Calculated properties

## rearranged form of bare monoclinic HfO2(001), then modified (added HCl: 0.9 per nm²), recoil ejection of Cl from the surface, PKA: Cl with 2 Cl–Hf bonds to the surface, depth from topmost atom: 0.86 Å, E_PKA = 6.909 eV, direction: outward normal, cell: 1.06 nm², temperature: 0 K, one trajectory
r2SCAN molecular dynamics results
remark: the fragment may still share charge with the slab where its flight was stopped
net potential-energy increase ΔE_p after 8.71 fs: 0.44 eV
net potential-energy increase ΔE_p after 17.71 fs: 1.31 eV
net potential-energy increase ΔE_p after 26.71 fs: 2.15 eV
net potential-energy increase ΔE_p after 37.21 fs: 2.94 eV
net potential-energy increase ΔE_p after 49.21 fs: 3.53 eV
net potential-energy increase ΔE_p after 62.71 fs: 4.06 eV

## one Ne atom on free-standing monolayer 1H-MoSe2 with one Se vacancy in the upper face, in its well within the opening
HSE06-D3(BJ) on r2SCAN+rVV10 geometries results
remark: new bonds form within the sheet
theoretical Γ-point energy gap E_g in a supercell with 80 sheet atoms: 1.15 eV

## reaction Ru(C2H5)Cp(CO)2* → RuCp(CO)2* + C2H5* on Ru(10-15) precovered with 8.9 O per nm², in-plane cell area 1.69 nm²
RPBE//rev-vdW-DF2 results
remark: the layer has a lower arrangement that the search missed; the program warned about an electronic state; the layer rearranges into a higher form than its reference, and a lower one may exist; the search may have missed a lower arrangement of the layer
E_TS relative to the gas-phase reactant: 1.15 eV

## monoclinic Ga2O3, H–C complex (H_i–C_O), 3-fold Ga-coordinated O site, mean distance 1.91 Å, total magnetic moment 0 μB for q = +1 and 1 μB for q = 0, metastable configuration for q = +1
HSE06 hybrid DFT results
remark: a lower electronic state was found; one charge is never the lowest (negative U); such energies were too low in their lab check
vertical photoionisation energy for electron release from charge state 0: 4.03 eV

## (001)-oriented polar orthorhombic Hf0.5Zr0.5O2 (space group Pca2_1) between short-circuited titanium-terminated TiN(111) electrodes, 8 cation planes thick, ordered alloy, rock-salt TiN strained to fit the film, abrupt single-domain model, polarization counted from cubic fluorite, polarized from bottom to top, with one added O atom in the bottom electrode, one per 79 Å², neutral cell
PBEsol with a finer k-mesh on r2SCAN+rVV10 geometries results
remark: not checked against measurements; an electrode reconstructed; the defect may be spread over several sites; the film became distorted at an interface
defect formation energy of the additional O, from O2 at 0 K, without corrections: -4.55 eV

## AlTi2C (P63/mmc, #194), He at a vacancy trap on the C sublattice, helium with 3 Ti in its first coordination shell
r2SCAN meta-GGA results
Bader charge on He: -0.20 e
Bader atomic volume of helium: 4.7 Å³

## amorphous In-Ga oxide (In:Ga = 1:2), In atom (bonded to 4 O at 2.02 to 2.10 Å), defect-free, quenched sample 7
r2SCAN meta-GGA results
remark: such values missed their lab check, which had only other elements; a learned potential made the glass
¹¹⁵In quadrupolar coupling constant C_Q: -287 MHz
asymmetry parameter of the nuclear quadrupole interaction: 0.65

## one H atom on free-standing graphene with a divacancy rebuilt as three pentagons and three heptagons, landing-site geometry
r2SCAN+rVV10 results
maximum guest harmonic frequency in the rigid-sheet approximation: 2816 cm-1
2nd highest harmonic vibrational frequency of the guest (sheet fixed): 1158 cm-1
3rd highest harmonic wavenumber of the guest with the sheet frozen: 1050 cm-1

## a shorted capacitor of wurtzite Al0.67Sc0.33N (0001) between Ti-ended TiN(111) electrodes, 8 cation planes thick, ordered alloy with zigzag chains of the rarer cation, rock-salt TiN strained to fit the film, abrupt single-domain model, with Sc in place of all the outermost cations at its top interface, polarized toward the top interface
TASK on r2SCAN+rVV10 geometries results
remark: not checked against measurements; the electrode is strained by up to 5.6%
Φ_n(top interface) − Φ_n(stoichiometric top interface): -0.31 eV

## a single W adatom at a B step (with a triangular microfacet) of Os(0001)
transition-state theory on RPBE with r2SCAN+rVV10's prefactor results
remark: the same calculation in r2SCAN+rVV10 missed its lab check on barriers
hopping rate per path for step descent at 25 °C: 0.0034 s⁻¹
hopping rate per path for step descent at 100 °C: 3.4 s⁻¹
hopping rate per path for step descent at 250 °C: 8800 s⁻¹
hopping rate per path for step descent at 400 °C: 690000 s⁻¹

## hydroxylated anatase TiO2(001), with 4.7 terminal OH per nm², etch step *Ti + *OH + HCl(g) → *Ti-Cl + H2O(g) (HCl turning OH into H2O), 1.28 nm² cell
transition-state theory on r2SCAN+rVV10 results
remark: not checked against measurements; the products lie above the transition state
log10 r (r in s⁻¹ per free site) from the gas phase at 1 Torr, 25 °C: 2.5
log10 r (r in s⁻¹ per free site) from the gas phase at 1 Torr, 250 °C: 2.1
log10 r (r in s⁻¹ per free site) from the gas phase at 1 Torr, 600 °C: 2.0
log10 of the first-order rate constant in s⁻¹ for reaction of the adsorbed reactant at 25 °C: 4.2
log10 of the first-order rate constant in s⁻¹ for reaction of the adsorbed reactant at 250 °C: 7.4
log10 of the first-order rate constant in s⁻¹ for reaction of the adsorbed reactant at 600 °C: 9.1

## the reaction SiH3Cl* → SiH3* + Cl* on Si-terminated NiSi2(111) precovered with 1.7 PF3 per nm², 1.15 nm² cell
harmonic transition-state theory on optB88-vdW//rev-vdW-DF2 results
remark: the same calculation in rev-vdW-DF2 missed its lab check on clean surfaces' barriers; any barrier to entering the layer is left out; only an estimate, as no saddle converged
decadic logarithm of the reactive sticking coefficient at 300 °C in the absence of blocking by the layer: -4.5

## amorphous indium gallium oxide with an atomic In:Ga ratio of 1:1, O atom (bonded to 3 In and 1 Ga; 3.59 Å from the defect) at an O vacancy (charge 0; the missing O was bonded to 2 In and 2 Ga; nearest metals In at 2.0 Å, Ga at 2.0 Å, Ga at 2.4 Å, In at 2.9 Å and In at 3.4 Å)
LAK on r2SCAN geometries results
remark: such values missed their lab check; a learned potential made the glass
C_Q (e²qQ/h) of ¹⁷O: -2.24 MHz

## gas-phase dissociative ionization e⁻ + TiCl3(hmds) → TiCl2(hmds) + Cl⁺ + 2 e⁻, hmds: bis(trimethylsilyl)amido
ωB97M-V//ωB97X-D3(BJ) results
remark: not checked against measurements
E_th (thermochemical, 0 K): 16.74 eV

## 2H-AlN, N–Zr complex (N_i–Zr_Al), charge -1, spin 1/2, about C1 symmetry, nucleus: N with 2 Al at 1.78 to 1.89 Å and 1 Zr at 2.04 Å, part of the defect and with the most spin
r2SCAN on HSE06 geometries results
remark: this charge is never the stable one
e²Qq/h (¹⁴N): 3.28 MHz
net spin within the atom's Voronoi cell: 0.411 electrons

## one Hf atom on free-standing monolayer 1H-MoS2 with Re in place of one Mo
rev-vdW-DF2 on r2SCAN+rVV10 geometries results
remark: the same calculation in r2SCAN+rVV10 missed its lab check
E_TS − E_free atom for penetration through the sheet: -2.05 eV
saddle-point energy for permeation through the sheet, relative to an adatom on the pristine sheet: 0.57 eV

## 4H-SiC (P63mc, #186), H interstitial defect neighboring vanadium substituting for Si, 4H polytype, charge -1, spin 1/2, on the hexagonal site of Si, about Cs symmetry, nucleus: C with 3 Si at 1.85 Å and 1 V at 2.07 Å, 2.07 Å from the atom with the most spin
PBEsol on HSE06 geometries results
remark: a mean over unlike nuclei or directions
isotropic ¹³C hyperfine coupling constant: -11.3 MHz
anisotropic ¹³C HFC A_aniso (A∥ = A_iso + 2A_aniso): -1.48 MHz
net spin within the atom's Voronoi cell: 0.013 electrons

## one Fe adatom at the triangular-microfaceted B step of the Pt(111) surface
DFT (PBEsol) results
energy at the lower step edge relative to the terrace: -0.784 eV

## magnesium at a Σ7 (321)[-111] symmetrical tilt grain boundary in face-centered cubic rhodium, substitutional at Rh site, 3.7 solute atoms/nm²
PBEsol + Landauer transport results
remark: the same calculation in r2SCAN missed its lab check on pure metals' clean boundaries; the solute changed the boundary's structure; may not be converged
Δγ_GB (specific resistance change from the clean GB): 0.151 fΩ m²
specific resistance: 0.657 fΩ m²
mean probability of electron backscattering at the interface: 60.1 %
ballistic Landauer conductance per unit area: 0.9149 ×10¹⁵ S/m²

## adsorbate-free RuAl(110), ordered monolayer of the sulfonic acid C18H38O3S (R-SO3H → RSO3* + ½ H2, R = octadecyl), molecular coverage 3.19 nm⁻², 2 per periodic cell
r2SCAN+rVV10 on rev-vdW-DF2 geometries results
remark: this kind of calculation missed its lab check; r2SCAN+rVV10's magnetism here may be an artefact; such changes were mostly too negative
ΔΦ: -0.97 eV

## single adatom of W on Cu(111) with one quarter of its top-layer sites taken by Mo
r2SCAN+rVV10 results
remark: not checked against measurements; the adatom is metastable, as it's lower once it enters or rearranges the surface; it may sink or react before it hops; the adatom is partly embedded, or the surface buckles under it; the added element's arrangement is assumed
adatom migration barrier for hopping in the most favorable direction: 0.267 eV
energy barrier for the exchange mechanism with a surface atom: 0.436 eV

## alpha-Al2O3 (R-3c), Hf on Al's site next to interstitial H, net spin 0 μB at charge 0 and 1 μB at charge -1
DD-r2SCAN results
remark: such values missed their lab check
vertical PL energy, conduction band electron captured by the defect at q = 0: 0.39 eV
vertical photoionisation energy for electron release from charge state -1: 2.73 eV
vertical emission energy for radiative hole capture at charge state -1: 7.42 eV
vertical excitation energy from the VBM to the defect level, initial charge state 0: 9.76 eV

## freestanding rutile-type TiO2 (P42/mnm) nanosheet with (110) faces and a thickness of 6 cation layers, 2×1 surface cell, unpassivated surfaces, 1 Al_Ti and 1 F_O co-doping per 38 Å² supercell, dopants in the first (outermost) cation layer
r2SCAN+rVV10 results
remark: not checked against measurements
solution energy (taking up corundum and HF and giving off rutile TiO2 and H2O): -0.599 eV per Al
doping-induced change in the vacuum level difference (dopant-side surface minus opposite surface): -0.08 eV

## amorphous In2O3, O atom (neighbours In at 2.01 Å (which has 5 O), In at 2.08 Å (5 O), In at 2.09 Å (5 O); 2.44 Å from the defect) at an O vacancy (charge +2; the missing O was bonded to 3 In; nearest metals In at 2.1 Å, In at 2.2 Å, In at 2.4 Å, In at 2.8 Å and In at 3.3 Å)
r2SCAN meta-GGA results
remark: such values missed their lab check; a learned potential made the glass
C_Q (e²qQ/h) of ¹⁷O: 6.53 MHz
asymmetry parameter of the nuclear quadrupole interaction: 0.34